Q: What does r2SCAN give for SnPO3Cl3 (space group C2/m)?
A: The first-step weight loss due to O2 release is 2.6 %.

Task: estimate the r2SCAN+rVV10 result for CaBi2O4 (space group C2/m).
Answer: first-step weight loss due to O2 release 2.3 %